BEEF-vdW gives InAl5P3As3 in No. 156 a mean density of states in a window of roughly ±0.4 eV centred on E_F of 0.247 states/eV per atom. DFT-HSE06 gives Pt_Ni in ScNi6Si6 (scandium nickel silicide) in No. 191 (5.56% Pt) (remark: doubtful: the cells may differ in a second way, such as a distortion that only some of them made, so their differences needn't come from the stated change) a mean density of states in a window of roughly ±0.4 eV centred on E_F of 0.321 states/eV per atom. MACE-MPA-0 (machine-learned potential) predicts that Ga_Rh in CaRhN (calcium rhodium nitride) in No. 131 (1 in 8) has a ΔE_sub of 0.03 eV. DFT-HSE06 predicts that ScAgZn2 intermetallic in No. 225 has a theoretical band gap E_g of 0.00 eV. mBEEF predicts that the (110) facet of CsIF in No. 139 (6.2 Å film) (remark: doubtful: it includes the strain energy of another functional's geometry) has a surface formation energy of 0.08 J/m2. BEEF-vdW gives Cu_i^× in Cs2SbSnH in No. 2 (30-atom cell) a net spin magnetisation per cell of 1.001 μB and a largest single-site spin moment (m_max) of 0.221 μB. DFT-HSE06 gives the (100) surface of Au3Ag2In in Pmmn (9.6 Å film) a theoretical band gap E_g of 0.00 eV. PBEsol+SOC predicts that the (11-20) facet of LaFe2Si (lanthanum iron silicide) in No. 166 (4.0 Å film) has a magnetic moment of 0.98 μ_B/atom. DFT-r2SCAN gives Mo2SSeTe2 in No. 8 a directionally averaged hole effective mass (harmonic mean) of 1.352 m0. DFT-HSE06 predicts that the (001) facet of BaCrS2 (barium chromium sulfide) in No. 129 (9.0 Å film) has a magnetic moment of 1.00 μ_B/atom. DFT-r2SCAN predicts that the (110) facet of Fe2CoNi4 intermetallic in No. 139 (5.2 Å film) has a workfunction of 4.64 eV. DFT-r2SCAN gives V2Ga3Si in Fdd2 a mean density of states in a window of roughly ±0.4 eV centred on E_F of 0.612 states/eV per atom. SOGGA gives the (111) facet of YbPt3 intermetallic in No. 221 (9.3 Å film) (remark: 4f levels left out) a theoretical band gap E_g of 0.00 eV. DFT-HSE06 gives Ge_Se in chalcopyrite silver gallium diselenide (6.25% Ge) a c of 11.07 Å, a doped-site bond distance d_avg, averaged over the 4 nearest neighbours of 2.490 Å and a relative change in volume per atom of -0.476 %. AM05 predicts that a thin (110)-oriented layer of RuCuZn2 intermetallic (about 8 Å thick, with Ag for the outermost Cu) has a mean density of states in a window of roughly ±0.2 eV centred on E_F of 0.500 states/eV per atom. DFT-HSE06 gives Pb substituting for Al in B2 IrAl in Pm-3m (12.5% Pb) a mean density of states in a window of roughly ±0.4 eV centred on E_F of 0.484 states/eV per atom. DFT-r2SCAN predicts that Rh_Ge in kesterite-type CZGS (1 in 4) has an a of 5.317 Å, a c of 10.45 Å, a doped-site bond distance d_avg, averaged over the 4 nearest neighbours of 2.274 Å and a relative change in volume per atom of -0.333 %. DFT-r2SCAN gives a sheet of Bi2Te3 an ionisation energy of 5.48 eV. DFT-r2SCAN predicts that the (110) facet of Hf3RuPd2 intermetallic in No. 123 (9.0 Å film) has a surface formation energy of 1.70 J/m2. r²SCAN+rVV10 gives Pt_Sn in 4H-tin(IV) sulfide (1 in 8) (remark: doubtful) a c of 11.82 Å. DFT-HSE06 gives N_P (site 2 of 3) in In6P3AsSb2 in No. 6 (1 in 6) (remark: doubtful: it includes the strain energy of another functional's geometry) a ΔE_sub of 2.29 eV. HISS predicts that Ta2PdS6 in C2/m has a mean density of states in a window of roughly ±0.4 eV centred on E_F of 0.018 states/eV per atom. DFT-PBEsol predicts that SrCa5Se6 in C2/m has a transverse acoustic velocity v_T in polycrystalline form of 2.875 km/s and a Debye characteristic temperature from elastic data of 319.9 K. SevenNet-l3i5 (machine-learned potential) gives ScAsO4 in P21/c a Debye characteristic temperature from elastic data of 705.6 K.